DFT results

[r2SCAN] B on Si's site with added H near the interface of SiO2 on the polar faces of 4H-SiC, 3.7 Å into the 4H-SiC from interface 1, the Si face, (0001), of 4H-SiC against SiO2 (remark: one site in one model; this method missed its lab check): carbon-hydrogen bond length, charge state 0 = 1.101 angstrom, harmonic wavenumber of the C-H stretching vibration for charge state 0 = 2926 cm⁻¹, anharmonic carbon-hydrogen stretching wavenumber, charge 0 = 2793 cm⁻¹, harmonic C-D stretch wavenumber at charge state 0 = 2148 cm⁻¹, C-D local vibrational mode (LVM) frequency with anharmonic correction, charge state 0 = 2075 cm⁻¹